Calculated properties

vdW-DF-cx predicts that a neutral vacant rubidium site in RbBC<sub>4</sub>N<sub>4</sub> [I4<sub>1</sub>/a] (40 atoms/cell) has a net spin moment of the cell of 1 μB and a largest spin moment on one atom of 0.048 μB.
PBEsol predicts that the (100) surface of Hf<sub>2</sub>ZrN [Cmmm] (4.8 Å thick film) has a density of states within about 0.2 eV of the Fermi level of 1.150 states/eV per atom.
r2SCAN gives the (10-11) surface of YZr3 [P63/mmc] (7.7 Å film) a mean distance to the nearest neighbour of 2.984 Å, a distance between the film's outermost nuclei of 6.349 Å and a shortest distance between two atoms of 2.876 Å.
revTPSS gives a 2D slab of PoHgSe<sub>2</sub> [C2/m] (layer number N = 1) an ionization energy of 5.42 eV.